Computed values

formula & symmetry & case & method & remark & result \\
\hline
low-density non-crystalline InGaZnO4 (mass density 5.53 g/cm³) & - & Ga atom (bonded to 4 O at 1.83 to 1.94 Å), pristine structure from quench run 3 & r2SCAN & such values missed their lab check; a learned potential made the glass & gallium-71 quadrupolar coupling C_Q 22.7 MHz; asymmetry parameter of the nuclear quadrupole interaction 0.61 \\
PtAl2 & Fm-3m & off-stoichiometric, +0.2 at.% Al & PBEsol + dilute-defect thermodynamics & the same calculation in r2SCAN missed its lab check on diffusion in compounds; a lower path may exist & effective diffusion activation energy at 300 °C, Pt-site vacancy mechanism, E_f + Em 3.58 eV; effective activation energy for diffusion via the Al antisite-vacancy pair at 300 °C (formation + migration) 3.14 eV; effective activation energy for diffusion via the Pt antisite-vacancy pair at 300 °C (formation + migration) 7.10 eV \\
w-GaN:Sc with Sc at 25% of cation sites, located in every other (0001) cation plane & - & fully relaxed Ga36Sc12N48 supercell & PBEsol & not checked against measurements & ε11^S (static, ⊥ c) 11.19; static dielectric constant parallel to c at constant strain, ε∥^S 12.59 \\
GaAs & F-43m & ordered alloy with C on 1 of 8 As sites, neutral Ga8As7C cell of symmetry F-43m, in tension along [111], other stresses relaxed & r2SCAN & not checked against measurements; earlier instabilities weren't tested & ideal tensile strength (ITS, first local maximum in true stress) 12.0 GPa; engineering tensile strain at peak stress 13.1 %; Δσ_ideal/σ_ideal(pure host) -8.4 % \\
SiCl2N(CH3)2* → SiClN(CH3)2* + Cl* on the Si-terminated C54-TiSi2(111) surface & - & - & RPBE//rev-vdW-DF2 & not checked against measurements & energy of reaction with all species adsorbed separately 0.33 eV \\
gaseous Pt(CO)3⁻ & - & doublet, anion of: tricarbonylplatinum & ωB97X-D3(BJ) & - & zero-point energy EZP 0.621 eV; ω_min (harmonic) 59 cm^-1; highest ν_harm 2040 cm^-1 \\
bcc Mo(110) / Ca-terminated CrB-type CaSi(010) junction & - & lower crystal first, 15:6 ratio of surface cells, max. strain 0.5%, 19° between close-packed directions of adjacent crystals & LAK + Landauer transport & the same calculation in r2SCAN missed its lab check on sharp joins of pure metals; an idealized interface; may not be converged; sensitive to the cell, as the crystal has few channels; a lower structure may exist & areal resistance 11.9 fΩ m²; mean electron reflection probability for incidence from the lower Mo 94.2 %; mean electron reflection probability for incidence from the upper CaSi 55.6 %; areal Landauer conductance 0.06322 ×10¹⁵ S/m² \\
parallel bilayer of ZrS2 on H-MoTe2 midway between AbA BcA and AbA CaB stacking & - & stacking notation starts at the bottom, capitals mark anions, common in-plane lattice imposed on the layers & LDA & not checked against measurements; rough, as the gap is nearly or fully closed & energy measured from the AbA BcA registry 42.09 meV per unit cell; perpendicular distance between facing atomic planes of neighbouring layers 3.140 Å; electrostatic potential difference (vacuum above minus vacuum below) -484.9 mV \\
CHCHCH adsorbed on Si-terminated PtSi(011) (axes b < a < c) & - & - & RPBE//rev-vdW-DF2 & the same calculation in rev-vdW-DF2 missed its lab check & E_f (vs. CH4(g), H2(g)) 3.72 eV \\
trimethylsilylated α-cristobalite SiO2(101) (2.4 OSiMe3/nm², 2.4 OH/nm²) & - & C atom (in C5H10O2; bonded to 4 C) of reacted tBuCOOH (turned into C6H13O2 (with CH3 from the slab, on Si)), surface coverage 0.61 nm⁻² & PBEsol ΔSCF on r2SCAN+rVV10 geometries & not checked against measurements; one of several forms of this termination; other products may be lower & core-level C 1s binding-energy shift (relative to C bonded to 4 C in gaseous tBuCOOH) -1.12 eV \\
ZnO & P63mc & slip by 1/3[1-100] on (0001), in the glide set, with 2×10²⁰ free electrons per cm³ & r2SCAN & - & magnitude of the slip vector 1.868 Å \\
dissociation of adsorbed HCHO into adsorbed CH2 and O on Mo/N-terminated β-Mo2N(001) & - & - & r2SCAN+rVV10//rev-vdW-DF2 & not checked against measurements & energy of reaction with all species adsorbed separately -0.49 eV \\
the gas-phase oxidative addition WCp2 + NH3 → WH(NH2)Cp2 & - & - & transition-state theory with Eckart tunneling on r2SCAN-D4//ωB97X-D3(BJ) & the same calculation in ωB97M-V missed its lab check on rates; needs a change of spin, so may be far slower; may be far slower at low pressure; strong spin-orbit coupling is left out & base-10 logarithm of the bimolecular rate constant in cm³ molecule⁻¹ s⁻¹ for the singlet path at 100 °C in the high-pressure limit -17.5; base-10 logarithm of the bimolecular rate constant in cm³ molecule⁻¹ s⁻¹ for the singlet path at 200 °C in the high-pressure limit -16.8; base-10 logarithm of the bimolecular rate constant in cm³ molecule⁻¹ s⁻¹ for the singlet path at 300 °C in the high-pressure limit -16.3; base-10 logarithm of the bimolecular rate constant in cm³ molecule⁻¹ s⁻¹ for the singlet path at 400 °C in the high-pressure limit -15.8 \\
Al substituting for one W atom at a depth of 2.2 Å in W(110) & - & - & rev-vdW-DF2 & this method missed its lab check on pure metals & substitution energy of Al for W relative to bulk Al and bulk W 0.21 eV; E_seg (vs. equivalent site 4.4 Å deep, negative when this site is preferred) 0.13 eV \\
gas-phase dipolar dissociation e⁻ + As(SiH3)3 → As(SiH3)2⁻ + SiH3⁺ + e⁻ & - & - & ωB97M-V//ωB97X-D3(BJ) & not checked against measurements & thermochemical onset at 0 K 8.71 eV \\
gas-phase dissociative ionization e⁻ + B(NMe2)2 → B(NMe2)⁺ + NMe2 + 2 e⁻ & - & - & r2SCAN-D4//ωB97X-D3(BJ) & not checked against measurements & thermochemical onset at 0 K 11.44 eV \\
polar orthorhombic (Pca21) ZrO2 with Se on 6.25% of the anion sites & - & fully relaxed Zr32O60Se4 supercell & r2SCAN+rVV10 & not checked against measurements & ε∞ (mean) 5.65 \\
bare Ge(100), with buckled dimers (p(2×2)) & - & recoil ejection of Ge from the surface, kick 25° from the outward normal at a random open azimuth to the Ge atom, which has 3 Ge-Ge bonds to the surface and is outermost, 1.28 nm² cell at 0 K & r2SCAN & - & mean length of its Ge-Ge bonds to the surface (before the kick) 2.53 Å \\
an isolated pair of neutral Ga and Pb atoms & - & lowest electronic state found, relative to the separate atoms & scalar-relativistic MP2 & not checked against measurements; lacks spin-orbit coupling, which matters here & interatomic potential energy U(r) at r = 1.1 Å 133.4 eV; interatomic potential energy U(r) at r = 1.2 Å 83.94 eV; interatomic potential energy U(r) at r = 1.3 Å 53.28 eV; interatomic potential energy U(r) at r = 1.4 Å 33.95 eV; interatomic potential energy U(r) at r = 1.5 Å 21.56 eV; interatomic potential energy U(r) at r = 1.6 Å 13.53 eV \\
bare α-Al2O3(0001) & - & ordered monolayer of the phosphonic acid C18H39O3P (R-PO(OH)2 → RPO3H* + H*, R = octadecyl, H* on a surface anion), 3.41 molecules per nm², 2 per cell & rev-vdW-DF2 & not checked against measurements; protons moved, so the layer isn't quite the equation's product; includes a rearrangement of the surface & average reaction energy per adsorbate (uncoated surface and gas as reference, negative = favourable) -4.96 eV; areal reaction energy ΔE/A (uncoated surface and gas as reference, ΔE < 0 favorable) -16.9 eV/nm² \\
amorphous Si2N2O with 1.7 NH2, 3.4 OH and 3.4 NH per nm² & - & reaction NH2* + H2O2 → OOH* + NH3 (surface group's replacement), surface supercell of 1.18 nm² & r2SCAN+rVV10 & not checked against measurements; its edge-sharing tetrahedra may be unusually reactive; one patch of a glass that a learned potential made & energy of the separated products relative to the separated reactants -0.48 eV; energy of the adsorbed products relative to the separated reactants, before desorption -0.91 eV; ΔE_des of the gaseous product 0.43 eV \\
Si adatom on the Si-terminated (101) surface of MnP-type NiSi & - & terminating atoms displaced, lowest energy found at the periodicity of the truncated bulk & RPBE & not checked against measurements; this form of the face wouldn't be stable in equilibrium & effective formation energy (stoichiometric bulk reference, 300 °C) -0.12 eV \\
otherwise H-covered 4H-SiC(11-20) & - & reaction C2H5* → H* + C2H4(g) (β-hydride elimination; the group's β H atom goes to the Si atom that bore the alkyl) at two bonded surface atoms (Si-C2H5 and C-H), 1.07 nm² cell & transition-state theory on HSE06-D3(BJ)//r2SCAN+rVV10 with a CCSD(T) cluster correction & not checked against measurements & log10 of k in 1/s for the activated step at a temperature of 1100 °C -3.6; log10 of k in 1/s for the activated step at a temperature of 1350 °C -0.9; log10 of k in 1/s for the activated step at a temperature of 1600 °C 1.1 \\
ZrO2 & Pca21 & interstitial Au & HSE06 & a lower state may be missing; the carriers may be the host's own; the guest may have taken a host atom's site; a further charge may be stable; this method missed its lab check & lowest thermodynamically stable charge state -1 e \\
Si-I & - & boron–nickel defect pair (B(Si)–Ni(i)), charge -1, C3v symmetry, local vibrational mode: the only one found about its light atoms & RPBE at r2SCAN's lattice & further local modes may be missing & harmonic vibrational frequency (64-site supercell, single k-point) 721 cm^-1 \\
Heusler Au2ScAl & - & r2SCAN-relaxed structure & PBEsol + Boltzmann transport with a constant mean free path & the same calculation in r2SCAN missed its lab check & apparent carrier concentration from the magnitude of the mean Hall coefficient at 295 K 4.81 ×10²² cm⁻³; ratio of Hall mobility to mean free path (in nm) at 295 K 1.27 cm²/(V s) \\
Li2AgAl & F-43m & - & PBEsol & not checked against measurements & squared Drude plasma energy 58.6 eV² \\
La atom inserted into amorphous Al2O3 & - & defect charge +1, EF at mid-gap, mean over cells (lowest-energy site in each) & HSE06 on r2SCAN geometries & not checked against measurements; a learned potential made the glass; charge or spin leaves the guest in some cells & solution energy relative to a free La atom -5.10 eV \\
OH⁻ formation from Hf(OH)2 by gas-phase DEA with loss of neutral Hf(OH) & - & - & B2GP-PLYP-D3(BJ)//ωB97X-D3(BJ) & not checked against measurements & thermochemical onset at 0 K 3.94 eV \\
amorphous Hf0.5Zr0.5O2 film on amorphous SiO2 & - & Zr atom (bonded to 6 O at 2.02 to 2.53 Å; 6.0 Å into the amorphous Hf0.5Zr0.5O2 from the interface) in a stack & r2SCAN ΔSCF on HSE06 geometries & atoms' shifts narrowly missed their lab check; one small model of the interface & Zr 3d chemical shift from the average binding energy in the bulk-like region of the amorphous Hf0.5Zr0.5O2 0.24 eV \\
Hf0.5Zr0.5O2 (Pbcn, SG 60) with titanium at 25% of cation sites & - & cell and ions relaxed to zero stress, single Hf12Zr12Ti8O64 SQS cell & r2SCAN+rVV10 & - & average volume per cation 35.05 Å3 \\
gas-phase reaction NiMe2(cod) → NiMe2 + cod & - & cod: 1,5-cyclooctadiene & PBE0-D3(BJ) & - & shortest Ni-C distance to the leaving ligand in the reactant 2.121 Å; longest Ni-C contact to the leaving ligand before dissociation, in the reactant 2.157 Å; sum of Wiberg-Mayer bond orders to the leaving ligand 1.00; Bader fragment charge of the leaving ligand before dissociation 0.03 e; ΔE_elec for dissociation into unrelaxed fragments 291 kJ/mol \\